Crystal	Space group	System	Functional	Result
PtGeSe	Pca21	temperature: 300	Boltzmann equation in PET-OMAD (on a structure that the potential relaxed and DFT didn't)	average lattice thermal conductivity at 300 K from the Boltzmann transport equation with a machine-learned potential 17.30 W m-1 K-1; κ_L along the highest-κ_L direction (BTE, MLIP, 300 K) 18.20 W m-1 K-1; smallest principal value of the MLIP-based BTE lattice thermal conductivity tensor at 300 K 15.8 W m-1 K-1; ratio of κ_L along the most conductive direction to that along the least conductive at 300 K (Boltzmann transport, ML interatomic potential) 1.15; MLIP-BTE average κ_lat at 300 K with no isotope scattering 17.80 W m-1 K-1; MLIP-predicted mean relative line width of the phonon modes at 300 K from the Peierls-Boltzmann equation 0.4 %
Cu5AuV2S8	P-42m	temperature: 300	Boltzmann equation in PET-OMat, on a structure that the potential relaxed and DFT didn't	average lattice thermal conductivity at 300 K from the Boltzmann transport equation with a machine-learned potential 2.12 W m-1 K-1; κ_L along the highest-κ_L direction (BTE, MLIP, 300 K) 2.67 W m-1 K-1; smallest principal value of the MLIP-based BTE lattice thermal conductivity tensor at 300 K 1.03 W m-1 K-1; ratio of κ_L along the most conductive direction to that along the least conductive at 300 K (Boltzmann transport, ML interatomic potential) 2.61; MLIP-BTE average κ_lat at 300 K with no isotope scattering 2.14 W m-1 K-1; MLIP-predicted mean relative line width of the phonon modes at 300 K from the Peierls-Boltzmann equation 4.2 %
ScNi2KO6	C2/m	temperature: 300	Boltzmann equation in PET-MAD, on a structure that the potential relaxed and DFT didn't	average lattice thermal conductivity at 300 K from the Boltzmann transport equation with a machine-learned potential 8.29 W m-1 K-1; κ_L along the highest-κ_L direction (BTE, MLIP, 300 K) 11.68 W m-1 K-1; smallest principal value of the MLIP-based BTE lattice thermal conductivity tensor at 300 K 1.61 W m-1 K-1; ratio of κ_L along the most conductive direction to that along the least conductive at 300 K (Boltzmann transport, ML interatomic potential) 7.27; MLIP-BTE average κ_lat at 300 K with no isotope scattering 8.45 W m-1 K-1; MLIP-predicted mean relative line width of the phonon modes at 300 K from the Peierls-Boltzmann equation 1.3 %
Pt2ZnSrO6	C2/m	temperature: 300	Boltzmann equation in PET-MAD, on a structure that the potential relaxed and DFT didn't	average lattice thermal conductivity at 300 K from the Boltzmann transport equation with a machine-learned potential 8.01 W m-1 K-1; κ_L along the highest-κ_L direction (BTE, MLIP, 300 K) 10.18 W m-1 K-1; smallest principal value of the MLIP-based BTE lattice thermal conductivity tensor at 300 K 3.80 W m-1 K-1; ratio of κ_L along the most conductive direction to that along the least conductive at 300 K (Boltzmann transport, ML interatomic potential) 2.68; MLIP-BTE average κ_lat at 300 K with no isotope scattering 8.11 W m-1 K-1; MLIP-predicted mean relative line width of the phonon modes at 300 K from the Peierls-Boltzmann equation 1.6 %
Sr3CoC3N3	P63/m	temperature: 300	Boltzmann equation in PET-OMat, on a structure that the potential relaxed and DFT didn't	average lattice thermal conductivity at 300 K from the Boltzmann transport equation with a machine-learned potential 1.24 W m-1 K-1; κ_L along the highest-κ_L direction (BTE, MLIP, 300 K) 1.66 W m-1 K-1; smallest principal value of the MLIP-based BTE lattice thermal conductivity tensor at 300 K 1.03 W m-1 K-1; ratio of κ_L along the most conductive direction to that along the least conductive at 300 K (Boltzmann transport, ML interatomic potential) 1.62; MLIP-BTE average κ_lat at 300 K with no isotope scattering 1.24 W m-1 K-1; MLIP-predicted mean relative line width of the phonon modes at 300 K from the Peierls-Boltzmann equation 7.0 %
LaAcO2Te	P4/mmm	temperature: 300	Boltzmann equation in PET-MAD, on a structure that the potential relaxed and DFT didn't	average lattice thermal conductivity at 300 K from the Boltzmann transport equation with a machine-learned potential 7.83 W m-1 K-1; κ_L along the highest-κ_L direction (BTE, MLIP, 300 K) 10.54 W m-1 K-1; smallest principal value of the MLIP-based BTE lattice thermal conductivity tensor at 300 K 2.40 W m-1 K-1; ratio of κ_L along the most conductive direction to that along the least conductive at 300 K (Boltzmann transport, ML interatomic potential) 4.38; MLIP-BTE average κ_lat at 300 K with no isotope scattering 8.04 W m-1 K-1; MLIP-predicted mean relative line width of the phonon modes at 300 K from the Peierls-Boltzmann equation 1.3 %
lithium peroxide (LiO)	C2/m	temperature: 300	Boltzmann equation in PET-MAD, on a structure that the potential relaxed and DFT didn't	average lattice thermal conductivity at 300 K from the Boltzmann transport equation with a machine-learned potential 10.10 W m-1 K-1; κ_L along the highest-κ_L direction (BTE, MLIP, 300 K) 12.05 W m-1 K-1; smallest principal value of the MLIP-based BTE lattice thermal conductivity tensor at 300 K 8.66 W m-1 K-1; ratio of κ_L along the most conductive direction to that along the least conductive at 300 K (Boltzmann transport, ML interatomic potential) 1.39; MLIP-BTE average κ_lat at 300 K with no isotope scattering 10.18 W m-1 K-1; MLIP-predicted mean relative line width of the phonon modes at 300 K from the Peierls-Boltzmann equation 3.5 %
PdK2As2	Cmcm	temperature: 300	Boltzmann equation in PET-OMAD, on a structure that the potential relaxed and DFT didn't	average lattice thermal conductivity at 300 K from the Boltzmann transport equation with a machine-learned potential 0.57 W m-1 K-1; κ_L along the highest-κ_L direction (BTE, MLIP, 300 K) 0.75 W m-1 K-1; smallest principal value of the MLIP-based BTE lattice thermal conductivity tensor at 300 K 0.46 W m-1 K-1; ratio of κ_L along the most conductive direction to that along the least conductive at 300 K (Boltzmann transport, ML interatomic potential) 1.63; MLIP-BTE average κ_lat at 300 K with no isotope scattering 0.57 W m-1 K-1; MLIP-predicted mean relative line width of the phonon modes at 300 K from the Peierls-Boltzmann equation 6.8 %
rubidium monophosphide (RbP)	P212121	temperature: 300	Boltzmann equation in PET-MAD, on a structure that the potential relaxed and DFT didn't	average lattice thermal conductivity at 300 K from the Boltzmann transport equation with a machine-learned potential 0.46 W m-1 K-1; κ_L along the highest-κ_L direction (BTE, MLIP, 300 K) 0.76 W m-1 K-1; smallest principal value of the MLIP-based BTE lattice thermal conductivity tensor at 300 K 0.30 W m-1 K-1; ratio of κ_L along the most conductive direction to that along the least conductive at 300 K (Boltzmann transport, ML interatomic potential) 2.56; MLIP-BTE average κ_lat at 300 K with no isotope scattering 0.46 W m-1 K-1; MLIP-predicted mean relative line width of the phonon modes at 300 K from the Peierls-Boltzmann equation 5.3 %
ScAlO3	R3c	temperature: 300	Boltzmann equation in PET-MAD, on a structure that the potential relaxed and DFT didn't	average lattice thermal conductivity at 300 K from the Boltzmann transport equation with a machine-learned potential 14.48 W m-1 K-1; κ_L along the highest-κ_L direction (BTE, MLIP, 300 K) 15.12 W m-1 K-1; smallest principal value of the MLIP-based BTE lattice thermal conductivity tensor at 300 K 13.21 W m-1 K-1; ratio of κ_L along the most conductive direction to that along the least conductive at 300 K (Boltzmann transport, ML interatomic potential) 1.14; MLIP-BTE average κ_lat at 300 K with no isotope scattering 14.49 W m-1 K-1; MLIP-predicted mean relative line width of the phonon modes at 300 K from the Peierls-Boltzmann equation 1.3 %
orthorhombic ruthenium ditelluride	-	temperature: 300	Boltzmann equation in PET-MAD, on a structure that the potential relaxed and DFT didn't	average lattice thermal conductivity at 300 K from the Boltzmann transport equation with a machine-learned potential 19.26 W m-1 K-1; κ_L along the highest-κ_L direction (BTE, MLIP, 300 K) 21.86 W m-1 K-1; smallest principal value of the MLIP-based BTE lattice thermal conductivity tensor at 300 K 17.81 W m-1 K-1; ratio of κ_L along the most conductive direction to that along the least conductive at 300 K (Boltzmann transport, ML interatomic potential) 1.23; MLIP-BTE average κ_lat at 300 K with no isotope scattering 21.51 W m-1 K-1; MLIP-predicted mean relative line width of the phonon modes at 300 K from the Peierls-Boltzmann equation 0.3 %
In2AgS3I	Imm2	temperature: 300	Boltzmann equation in PET-MAD, on a structure that the potential relaxed and DFT didn't	average lattice thermal conductivity at 300 K from the Boltzmann transport equation with a machine-learned potential 0.87 W m-1 K-1; MLIP-BTE average κ_lat at 300 K with no isotope scattering 0.88 W m-1 K-1; MLIP-predicted mean relative line width of the phonon modes at 300 K from the Peierls-Boltzmann equation 5.3 %; κ_C/(κ_P + κ_C) at 300 K (phonon BTE, ML potential) 22 %; relative weight of the four-phonon channel in the scattering of phonons that carry heat, from MLIP-based Boltzmann transport at 300 K 12 %; phonon mean free path at 50% cumulative lattice thermal conductivity at 300 K (BTE, machine-learning potential) 28.5 nm